{"formula": "Mo1 S1 Se1", "case": "atomically thin sheet, bilayer, one layer rotated by 180°, S at the hollow site", "xc": "HSEsol", "calculated smallest direct gap [eV]": 1.631}
{"formula": "In1 S1", "case": "atomically thin sheet", "xc": "PBE+D3(BJ)", "calculated smallest direct gap [eV]": 1.964}
{"formula": "MgI2", "case": "sheet, two layers, turned 180°, I over I", "xc": "DFT-HSE06", "calculated smallest direct gap [eV]": 4.954}
{"formula": "WSeTe", "case": "sheet", "xc": "DFT-HSE06", "calculated smallest direct gap [eV]": 2.038}
{"formula": "In1 Se1", "case": "atomically thin sheet, bilayer, 0° twist, Se at the hollow site", "xc": "DFT-PBEsol", "calculated smallest direct gap [eV]": 1.063}
{"formula": "ordered GaSe0.5S0.5", "case": "atomically thin sheet, bilayer, one layer rotated by 180°, S directly above Ga", "xc": "DFT (LDA)", "calculated smallest direct gap [eV]": 1.826}
{"formula": "Ga1 Se1", "case": "atomically thin sheet, bilayer, one layer rotated by 180°, Se at the hollow site", "xc": "HSEsol", "calculated smallest direct gap [eV]": 2.272}
{"formula": "S2 Zr1", "case": "atomically thin sheet, bilayer, parallel stacking, S over Zr", "xc": "DFT (LDA)", "calculated smallest direct gap [eV]": 1.517}
{"formula": "Se2 Sn1 Zn1", "case": "atomically thin sheet, bilayer, 180° twist, Se on top of Se", "xc": "HSE03", "calculated smallest direct gap [eV]": 1.164}
{"formula": "Bi1 Sb1 Te3", "case": "atomically thin sheet, bilayer, one layer rotated by 180°, Te directly above Bi", "xc": "PBE+D3(BJ)", "calculated smallest direct gap [eV]": 0.567}
{"formula": "In1 Te1", "case": "atomically thin sheet, bilayer, one layer rotated by 180°, Te at the hollow site", "xc": "HSE06@PBE", "calculated smallest direct gap [eV]": 1.525}
{"formula": "ordered InTe0.5Se0.5", "case": "atomically thin sheet, bilayer, one layer rotated by 180°, Se directly above Te", "xc": "DFT-HSE06", "calculated smallest direct gap [eV]": 1.572}
{"formula": "As1 Bi1 Se2 Te1", "case": "atomically thin sheet, bilayer, parallel stacking, Te over Bi", "xc": "DFT-r2SCAN", "calculated smallest direct gap [eV]": 0.690}
{"formula": "Cd1 Cl2", "case": "atomically thin sheet, bilayer, 180° twist, Cl on top of Cl", "xc": "LDA (VWN)", "calculated smallest direct gap [eV]": 3.508}
{"formula": "O2 Pt1", "case": "atomically thin sheet, 2L, θ = 180°, O aligned over a deeper O atom", "xc": "vdW-DF-C09", "calculated smallest direct gap [eV]": 1.993}
{"formula": "S2 W1", "case": "atomically thin sheet, bilayer, one layer rotated by 180°, S directly above W", "xc": "r2SCAN+rVV10+SOC", "calculated smallest direct gap [eV]": 1.795}
{"formula": "Sb2 Se1 Te2", "case": "atomically thin sheet, bilayer, parallel stacking, Se over Te", "xc": "DFT (LDA)", "calculated smallest direct gap [eV]": 0.439}
{"formula": "S1 Se1 W1", "case": "atomically thin sheet, bilayer, one layer rotated by 180°, S at the hollow site", "xc": "HSE06@PBE", "calculated smallest direct gap [eV]": 1.709}
{"formula": "S2 Sn1", "case": "atomically thin sheet, bilayer, 180° twist, S on top of S", "xc": "HSE06+D3(BJ)", "calculated smallest direct gap [eV]": 2.591}
{"formula": "Br1 Ge1 I1", "case": "atomically thin sheet, bilayer, one layer rotated by 180°, I directly above Ge", "xc": "DFT (LDA)", "calculated smallest direct gap [eV]": 2.109}
{"formula": "Mo1 Te2", "case": "atomically thin sheet, bilayer, one layer rotated by 180°, Te directly above Mo", "xc": "HSEsol", "calculated smallest direct gap [eV]": 1.583}
{"formula": "Bi1 S4 Sb1 Sn1", "case": "atomically thin sheet, bilayer, 180° twist, S on top of S", "xc": "PBE0@PBE", "calculated smallest direct gap [eV]": 1.659}
{"formula": "Bi2 S1 Se2", "case": "atomically thin sheet, bilayer, parallel stacking, Se over S", "xc": "PBEsol+D3(BJ)", "calculated smallest direct gap [eV]": 0.548}
{"formula": "GeBi2Te4", "case": "sheet", "xc": "DFT-HSE06", "calculated smallest direct gap [eV]": 0.885}